First-principles data

Na2ZnGe (space group Cmcm) by r2SCAN+rVV10 -> enthalpy of formation -0.19 eV atom⁻¹
Mg2GeO4 (space group No. 36) by r2SCAN0 -> calculated energy band gap 6.86 eV; vs experiment: Mg2GeO4 (spinel, Fd-3m): optical gap = 5.1 eV (film, spectroscopic ellipsometry)